Calculations on the reaction MoCl5 → MoCl4* + Cl* at a full inhibitor layer of aniline (bound by aniline → C6H6N* + ½ H2; 3.3 per nm²) on Ru (10$\bar{1}$0), bare (cell footprint 0.92 nm², gas pressure set to 10 Pa) with transition-state theory on rev-vdW-DF2//r²SCAN+rVV10 (remark: not checked against measurements; each molecule is taken to wait as the bound ion; its electronic state is in doubt; r2SCAN+rVV10's magnetism here may be an artefact; the adsorbed precursor is ionized, so this holds only at about one per cell; the inhibitors move aside, over an unknown barrier; with estimated vibrations) yield a log10 of the rate constant of the reaction from the adsorbed state in s⁻¹ (400 °C) of 3.2.